Simulation summary

Formula, Space group, System, Functional, Remark, Result, observed
CsLiTeO₄, "F4̄3m, No. 216", -, AM05, without LO-TO splitting, highest phonon wavenumber at q = 0 (without LO–TO splitting) 837 cm-1, -
PdPt₂Sn₄, "Cm, No. 8", -, PBEsol, -, bulk modulus B_0 120 GPa, -
Ti₆HfNb₂In₃, "Cmmm, No. 65", ε_biax = +1.2% in the (001) plane, PET-OMat-S (machine-learned potential), -, elastic strain energy 1.479 meV atom⁻¹; average of the two in-plane principal stresses (tension taken as positive) 1.001 GPa, -
MgYCo4, F-43m, -, r2SCAN, -, lowest zone-centre optic mode frequency (negative when imaginary) 134.8 cm-1, -
BaMg₂AgZn, "I4mm, No. 107", -, PBEsol, without LO-TO splitting, highest phonon wavenumber at q = 0 (without LO–TO splitting) 224 cm-1, -
Ru₂Ge₃, "P4̄c2, No. 116", at 6 GPa, MN12-SX, -, calculated E_gap 1.2 eV, "Ru2Ge3 (high-temperature, P-4c2) at ambient pressure: band gap 0.34 eV (thermal gap)"
Ta₃Mo₅, "Im3̄m, No. 229", -, optB88-vdW, -, formation energy from the elements -0.2 eV per atom, -
LaCuP, "P6₃/mmc, No. 194", -, r2SCAN, -, volume 20 Å³ per atom, -